Computed values

r2SCAN+rVV10 predicts that AlP(110) (F-43m)/Si(110) (Fd-3m) has an interface separation work (W_sep) of 2.75 J m-2, a shortest interfacial contact distance of 2.29 Å and an interface dipole barrier of -0.42 eV.
r2SCAN+rVV10 gives InN(11-20) (P63mc)/V2Se9(110) (C2/c) an interface separation energy of 1.11 J m-2, a shortest interfacial contact distance of 1.80 Å and a potential step due to the interface dipole of -0.26 eV.
r2SCAN+rVV10 with HSE06 band edges predicts that a CuZn(110)/ZrO2(110) (polar orthorhombic hafnia type) stack has a Schottky barrier Φ_n of 1.98 eV.
r2SCAN+rVV10 with HSE06 band edges gives the Be2C(111) (Fm-3m)/ScN(100) (Fm-3m) heterojunction a valence band offset ΔE_v (positive if lower in the substrate) of 0.53 eV and a conduction band offset ΔE_c (positive if lower in the substrate) of 1.52 eV.